MoO₂Br(ads) → MoO₂(ads) + Br(ads) on the Mo(321) surface was studied in RPBE//rev-vdW-DF2 (remark: this method puts whole depositions too far uphill), where its surface reaction energy ΔE, each adsorbate in its own cell equals -1.03 eV.
The reaction AlMe3 → AlMe2* + Me* (AlMe3 = trimethylaluminium) on a-Al₂O₃ with a surface OH coverage of 7.2 per nm² (1.11 nm² cell) was studied in optB88-vdW//r2SCAN+rVV10 (remark: not checked against measurements; one patch of a glass that a learned potential made; other bonds change too; the slab has a lower form), where its ΔE, separated reactants → adsorbed products, annealed surface equals -1.90 eV.
Ta(CH₂)(CH₃)₂Cl₂* → Ta(CH₃)₂Cl₂* + CH₂* on TaN(101̄1) (ε phase, N-term.) was studied in RPBE//rev-vdW-DF2 (remark: this method puts whole depositions too far uphill), where its surface reaction energy ΔE, each adsorbate in its own cell equals -0.43 eV.
the reaction cyclo[C(C(C)(CH2))CCC(CH2)CHCH]* → cyclo[C(CC)CCC(CH2)CHCH]* + CH2* on Ru(10-15) was studied in optB88-vdW//rev-vdW-DF2 (remark: not checked against measurements), where its surface reaction energy ΔE, each adsorbate in its own cell equals 0.42 eV.
Within RPBE//rev-vdW-DF2, the reaction Si₂Cl₆* → 2 SiCl₃* on Si-terminated tetragonal MoSi₂(112) (remark: not checked against measurements) is found to have a surface reaction energy ΔE, each adsorbate in its own cell of -1.63 eV.
Within r2SCAN+rVV10//rev-vdW-DF2, the surface reaction Mo(NH₃)Br₂(ads) → Mo(NH₃)Br(ads) + Br(ads) on the Mo/N-terminated (001) plane of β-Mo₂N (remark: this method puts whole depositions too far uphill) is found to have a surface reaction energy ΔE, each adsorbate in its own cell of 0.18 eV.
Within RPBE//rev-vdW-DF2, the reaction Co(CH3C(CH2)CH3)(tmeda)Cl* → Co(tmeda)Cl* + CH3C(CH2)CH3* on Al/Co-terminated CoAl(110) (tmeda: tetramethylethylenediamine) (remark: this method puts whole depositions too far uphill; a bond is so stretched that an adsorbate may be little more than its pieces) is found to have a surface reaction energy ΔE, each adsorbate in its own cell of -1.42 eV.
the elementary step CCCC(CF₂)O* + * → CCCC(CF)O* + F* on θ-CuAl₂(001) with Al termination was studied in r2SCAN+rVV10//rev-vdW-DF2 (remark: not checked against measurements; the surface itself rearranges), where its surface reaction energy ΔE, each adsorbate in its own cell equals -1.83 eV.
Within rev-vdW-DF2, the elementary step C₂H₄* → CH₂CH* + H* on the Ru/Si-terminated (110) surface of RuSi in the CsCl structure type (remark: not checked against measurements) is found to have a surface reaction energy ΔE, each adsorbate in its own cell of 0.30 eV.
The reaction O-H* + Hf(NMe2)4 → O-Hf(NMe2)3* + HNMe2 (Hf(NMe2)4 = tetrakis(dimethylamido)hafnium) at a full inhibitor layer of (3-aminopropyl)triethoxysilane (bound by APTES + H* → SiC7H18NO2* + C2H6O; 1.4 per nm²), less one molecule per cell, on a-SiO₂ with a surface OH coverage of 4.1 per nm² (1.45 nm² cell) was studied in optB88-vdW//r2SCAN+rVV10 (remark: not checked against measurements; one patch of a glass that a learned potential made; the slab has a lower form), where its reaction energy to the adsorbed products, relative to the separated reactants equals -2.46 eV and its overall energy change of reaction from isolated reactants to isolated products equals -1.99 eV.
Within rev-vdW-DF2, the surface reaction TiCpCl3(ads) + AlCl₂(ads) → TiCpCl2(ads) + AlCl₃(ads) on Al-terminated γ-TiAl(110) (remark: this method puts whole depositions too far uphill) is found to have a surface reaction energy ΔE, each adsorbate in its own cell of -1.02 eV.
Within optB88-vdW//rev-vdW-DF2, SiBrI₂(a) → SiBrI(a) + I(a) on the Si-terminated (101̄2) face of NbSi₂ (remark: not checked against measurements) is found to have a surface reaction energy ΔE, each adsorbate in its own cell of -0.45 eV.
CHC* → C2* + H* on Si-precovered Co/Si-terminated CoSi(100) (13.7 Si/nm²) (1.17 nm² cell) was studied in optB88-vdW//rev-vdW-DF2 (remark: not checked against measurements; the surface itself rearranges; the layer rearranges into a higher form than its reference, and a lower one may exist), where its surface reaction energy ΔE, each adsorbate in its own cell equals 0.59 eV.
Al(C₂H₅)I(a) → Al(C₂H₅)(a) + I(a) on the Al-terminated (110) face of Al₃Ti was studied in optB88-vdW//rev-vdW-DF2 (remark: this method puts whole depositions too far uphill), where its surface reaction energy ΔE, each adsorbate in its own cell equals 0.15 eV.
The reaction Cl* + H* → HCl(g) (recombinative desorption) at neighbouring atoms of two dimers in one row (Si-Cl and Si-H) on otherwise clean Si₀.₂₅Ge₀.₇₅(001) in its 2×1 reconstruction (2.51 nm² cell) was studied in RPBE//r2SCAN+rVV10 (remark: not checked against measurements; one random arrangement of the alloy), where its energy change of reaction, final state = separated products equals 2.08 eV, its ΔEr to the adsorbed product state, prior to desorption equals 2.12 eV and its energy required to desorb the gaseous product equals -0.04 eV.
The reaction MoO2Cl2 → MoO2Cl* + Cl* at a full inhibitor layer of aniline (bound by aniline → C6H6N* + ½ H2; 2.0 per nm²) on bare tungsten(110) (1.48 nm² cell) was studied in r2SCAN+rVV10 (remark: not checked against measurements), where its reaction energy to the adsorbed products, relative to the separated reactants equals -5.07 eV.
IrH(CO)₃(ads) → Ir(CO)₃(ads) + H(ads) on the Ir(111) surface was studied in r2SCAN+rVV10//rev-vdW-DF2 (remark: this method puts whole depositions too far uphill), where its surface reaction energy ΔE, each adsorbate in its own cell equals -0.14 eV.
The reaction Si-H* + B2H6 → Si-B2H5* + H2 on hydrogen-terminated silicon (110) surface with one H atom on each topmost Si (1.25 nm² cell) was studied in r2SCAN+rVV10 (remark: not checked against measurements; the gaseous product is hardly bound there), where its reaction energy to the adsorbed products, relative to the separated reactants equals 1.08 eV.
the reaction Ti(CH3CH(CH3)O)4(NH3)* → Ti(CH3CH(CH3)OH)(CH3CH(CH3)O)3(NH2)* on N/Ti-terminated TiN(100) was studied in r2SCAN+rVV10//rev-vdW-DF2 (remark: this method puts whole depositions too far uphill), where its surface reaction energy ΔE, each adsorbate in its own cell equals 0.68 eV.
Within RPBE//rev-vdW-DF2, the reaction SiH2OCH(CH2N(CH3)2)(CH3)* → dmap* + SiH2* on Ni/Si-terminated NiSi(010) (axes b < a < c) (dmap: 1-dimethylamino-2-propoxide) (remark: not checked against measurements) is found to have a surface reaction energy ΔE, each adsorbate in its own cell of -0.84 eV.
The reaction OH* + EtOH → OEt* + H2O (EtOH = ethanol) on a-WO₃ with 4.1 OH/nm² (W native oxide model) (1.46 nm² cell) was studied in rev-vdW-DF2//r2SCAN+rVV10 (remark: not checked against measurements; one patch of a glass that a learned potential made; the gaseous product is hardly bound there), where its reaction energy to the adsorbed products, relative to the separated reactants equals 0.02 eV.
The reaction [C4H9S]* + Hf(NMe2)4 → NMe2* + [C4H9S]Hf(NMe2)3 (Hf(NMe2)4 = tetrakis(dimethylamido)hafnium) at a full inhibitor layer of butanethiol (bound by BuSH + OH* → C4H9S* + H2O; 3.0 per nm²) on hydroxylated monoclinic ZrO₂(1̄11) facet bearing 4.5 bridging OH groups per square nanometer (1.33 nm² cell) was studied in rev-vdW-DF2//r2SCAN+rVV10 (remark: not checked against measurements; in the adsorbed product the ligand only bridges to the surface), where its reaction energy to the adsorbed products, relative to the separated reactants equals -0.27 eV.
the reaction CH3N(C)CH2CH(CH3)O* → CH3N(C)CH2CH(CH2)O* + H* on Ni(111) was studied in RPBE//rev-vdW-DF2 (remark: not checked against measurements), where its surface reaction energy ΔE, each adsorbate in its own cell equals 0.82 eV.
Within rev-vdW-DF2//r2SCAN+rVV10, the reaction N-H* + HfI4 → N-HfI3* + HI on amorphous Si3N4 with 4.3 NH2 and 4.3 NH per nm² (1.16 nm² cell) (remark: not checked against measurements; its edge-sharing tetrahedra may be unusually reactive; one patch of a glass that a learned potential made; other bonds change too; the slab has a lower form) is found to have an overall energy change of reaction from isolated reactants to isolated products of -0.84 eV.
The etch step (*Ge)2(*GeH)SiH + F2(g) → (*Ge)(*GeH)SiHF + *GeF (F2 breaking the Si-Ge back bond) on Si0.5Ge0.5(100)-(2×1), with one H on each dimer atom (at the Si that starts bonded to H at 1.49, Ge at 2.38, Ge at 2.39 and Ge at 2.45 Å, whose 2.39 Å bond breaks, 1.22 nm² cell) was studied in r2SCAN+rVV10 (remark: not checked against measurements; one random arrangement of the alloy), where its relative energy of the product (separated reactants = 0) equals -6.36 eV.
Within rev-vdW-DF2 on r2SCAN+rVV10 geometries, the reaction Hf-O + H2O → Hf-OH + H-O of one molecule with one Hf-O bond in glassy HfAl₂O₅ (at one 2 Å bond picked as typical, with the attacked Hf bonded to 7 O, and the leaving O to 1 Al and 2 Hf at angles of 103° and 121° to the bond) (remark: the same calculation in r2SCAN+rVV10 missed its lab check on reaction energies; a learned potential made the glass; other bonds change too; the search is unsure in glasses with a metal; the attacked bond doesn't fully break) is found to have a net reaction energy E_rxn (reference: molecule in vacuum and empty glass matrix, negative values favorable) of 0.15 eV.
Within optB88-vdW//rev-vdW-DF2, Co(C₂H₅)Cl(ads) → Co(C₂H₄)Cl(ads) + H(ads) on the Co(0001) surface (remark: this method puts whole depositions too far uphill) is found to have a surface reaction energy ΔE, each adsorbate in its own cell of -0.31 eV.
the decomposition of adsorbed BHOCH(CH₂N(CH₃)₂)(CH₃) to adsorbed BOCH(CH₂N(CH₃)₂)(CH₃) and adsorbed H over Cu(111) was studied in r2SCAN+rVV10//rev-vdW-DF2 (remark: not checked against measurements), where its surface reaction energy ΔE, each adsorbate in its own cell equals -0.03 eV.
Within ωB97M-V//r2SCAN+rVV10, the reaction C2H5* → H* + C2H4(g) (β-hydride elimination; the group's β H atom goes to a surface Ga atom that is two bonds from its site) at two bonded surface atoms (Ga-C2H5 and N-H) on otherwise clean GaN(10-10) (1.32 nm² cell) (remark: not checked against measurements) is found to have an energy change of reaction, final state = separated products of 2.25 eV, a ΔEr to the adsorbed product state, prior to desorption of 1.28 eV and an energy required to desorb the gaseous product of 0.97 eV.
Within r2SCAN+rVV10//rev-vdW-DF2, the formation of Rh* and F* from RhF* on the Rh(111) surface with Si preadsorbed at an areal density of 15.9 nm⁻² (1.01 nm² cell) (remark: this method puts whole depositions too far uphill; the slab's lower magnetic state isn't used) is found to have a surface reaction energy ΔE, each adsorbate in its own cell of -0.81 eV.
SiICH₃(ads) → SiCH₃(ads) + I(ads) on Si-terminated C54-phase TiSi₂(111) was studied in rev-vdW-DF2 (remark: not checked against measurements), where its surface reaction energy ΔE, each adsorbate in its own cell equals -0.14 eV.
Within r2SCAN+rVV10//rev-vdW-DF2, the surface step SiCl(ads) → Cl(ads) + Si(ads) on Mo₃Si(110) with Si termination (remark: not checked against measurements) is found to have a surface reaction energy ΔE, each adsorbate in its own cell of -0.07 eV.